DFT results

With B3LYP-D4/C-PCM with no outer waters, we obtain for the neutral complex [NbOF$_{2}$(OH)(H$_{2}$O)$_{2}$] in water (distorted octahedral, S = 0) a Nb–F bond distance of 1.941 angstrom, a Nb–O distance (terminal oxo) of 1.728 angstrom, a Nb–O distance to the hydroxido ligand of 1.921 angstrom, a shortest Nb–O(water) distance of 2.271 angstrom and a longest Nb–water bond distance of 2.425 angstrom.